## B1 magnesium oxide, Sc incorporated on the Mg sublattice next to the H interstitial, charge +1, spin 1/2, about C3v symmetry, nucleus: Mg with 6 O at 2.08 to 2.11 Å, 3.38 Å from the atom with the most spin, mean of 3 alike
DD-PBE0 on HSE06 geometries results
remark: this charge is never the stable one
CQ(²⁵Mg): -1.00 MHz
local spin population from Voronoi analysis: 0.002 electrons